DFT results

## hexagonal gallium nitride, Mn-Si pair (Mn_Ga–Si_Ga), lowest-energy structure taken separately for each charge
r2SCAN meta-GGA results
remark: not checked against measurements
algebraically smallest eigenvalue of P_ij, the elastic dipole tensor, in the 0 charge state (positive if the crystal expands): -2.8 eV
middle principal value of the elastic dipole tensor P_ij at q = 0 (positive = expands the crystal): -2.4 eV
P_1 in the 0 charge state (elastic dipole principal values ordered P_1 ≥ P_2 ≥ P_3, positive for dilatation of the crystal): -0.9 eV

## alpha-quartz silica [P3₂21], Ga-Sn pair (Ga_Si–Sn_Si), lowest-energy structure taken separately for each charge
r2SCAN meta-GGA results
remark: the pair may not be bound; not checked against measurements
lowest principal value of the elastic dipole tensor for q = -1, E_F = E_VBM (positive = expansive): 1.6 eV
intermediate principal value of the elastic dipole tensor (positive = expansive) for charge state -1, Fermi level at the VBM: 4.9 eV
largest eigenvalue of the defect force-dipole tensor at charge -1, with the Fermi level at the valence band edge (positive when the defect expands the lattice): 9.8 eV

## monoclinic hafnium oxide [P2₁/c], Ba-W pair (Ba_Hf–W_Hf), lowest-energy structure taken separately for each charge
r2SCAN meta-GGA results
remark: not checked against measurements
algebraically smallest eigenvalue of P_ij, the elastic dipole tensor, in the 0 charge state (positive if the crystal expands): 11.2 eV
middle principal value of the elastic dipole tensor P_ij at q = 0 (positive = expands the crystal): 22.7 eV
P_1 in the 0 charge state (elastic dipole principal values ordered P_1 ≥ P_2 ≥ P_3, positive for dilatation of the crystal): 33.5 eV

## zinc-blende gallium arsenide, Na-on-Ga substitution (Na_Ga), lowest-energy structure taken separately for each charge
r2SCAN meta-GGA results
lowest principal value of the elastic dipole tensor for q = -1, E_F = E_VBM (positive = expansive): 3.8 eV
intermediate principal value of the elastic dipole tensor (positive = expansive) for charge state -1, Fermi level at the VBM: 6.8 eV
largest eigenvalue of the defect force-dipole tensor at charge -1, with the Fermi level at the valence band edge (positive when the defect expands the lattice): 6.8 eV

## 3C-SiC [F-43m], Al on Si's site next to C on Si's site, in its lowest form at each charge
HSE06 hybrid DFT results
remark: not checked against measurements
lowest principal value of the elastic dipole tensor for q = +1, E_F = E_VBM (positive = expansive): -7.9 eV
intermediate principal value of the elastic dipole tensor (positive = expansive) for charge state +1, Fermi level at the VBM: -6.1 eV
largest eigenvalue of the defect force-dipole tensor at charge +1, with the Fermi level at the valence band edge (positive when the defect expands the lattice): 2.0 eV

## diamond cubic silicon [Fd3̄m], N-Se pair (N_Si–Se_Si), lowest-energy structure taken separately for each charge
r2SCAN meta-GGA results
lowest principal value of the elastic dipole tensor for q = +1, E_F = E_VBM (positive = expansive): -17.7 eV
intermediate principal value of the elastic dipole tensor (positive = expansive) for charge state +1, Fermi level at the VBM: -17.7 eV
largest eigenvalue of the defect force-dipole tensor at charge +1, with the Fermi level at the valence band edge (positive when the defect expands the lattice): 6.0 eV

## corundum (alumina), Mg-Y pair (Mg_Al–Y_Al), lowest-energy structure taken separately for each charge
r2SCAN meta-GGA results
remark: not checked against measurements
lowest principal value of the elastic dipole tensor for q = -1, E_F = E_VBM (positive = expansive): 17.5 eV
intermediate principal value of the elastic dipole tensor (positive = expansive) for charge state -1, Fermi level at the VBM: 33.6 eV
largest eigenvalue of the defect force-dipole tensor at charge -1, with the Fermi level at the valence band edge (positive when the defect expands the lattice): 36.8 eV